DFT results

According to rev-vdW-DF2, HCOO adsorbed on Ir(100) has a nearest surface Ir distance from adsorbate O of 2.08 Å, an adsorbate O–C bond length of 1.27 Å and an adsorbate C–H bond length of 1.10 Å.